DFT results

1. AlMoS4Zn (Imm2): r2SCAN meta-GGA density 4.10 g/cm³, energy above competing phases 76 meV/atom, cohesive energy 4.20 eV/atom
2. AsF5Sr2Ti2 (R-3m): r2SCAN+U volume 17.4 Å³ per atom
3. BLaNi (P63/mmc): r2SCAN meta-GGA density 6.97 g/cm³, energy above competing phases 206 meV/atom, cohesive energy 5.15 eV/atom, states at Fermi level 0.73 per eV per atom
4. AlHfOsV (F-43m): r2SCAN meta-GGA volume 15.8 Å³ per atom
5. Fe4In2O9 (P-3c1): HSE06 hybrid DFT calculated least direct gap 3.48 eV
6. MoMn5C3 (Cm): r2SCAN meta-GGA density 7.01 g/cm³, energy above competing phases 63 meV/atom, cohesive energy 4.99 eV/atom, states at Fermi level 0.55 per eV per atom
7. GeSb2Se6 (C2/c): r2SCAN+rVV10 formation energy -0.25 eV per atom
8. HfMnSi (P-62m), (11-21) surface: r2SCAN meta-GGA surface energy 2.00 J/m²
9. O4ScY (P-1): r2SCAN meta-GGA volume 11.7 Å³ per atom
10. Ga3WN5 (Pc): r2SCAN+rVV10 calculated least direct gap 0.62 eV
11. AgAuRu2Se5 (Pca21): r2SCAN+rVV10 density 9.08 g/cm³, energy above competing phases 73 meV/atom, cohesive energy 4.09 eV/atom, states at Fermi level 0.17 per eV per atom
12. Fr2KSb (P63/mmc): r2SCAN+rVV10 volume 51.4 Å³ per atom